## Cl3CrRb (P2_1/c)
r2SCAN+rVV10 results
formation energy from the elements: -1.83 eV atom⁻¹

## LiMn3Pt (P212121)
DFT (r2SCAN) results
V/N: 14.6 Å³/atom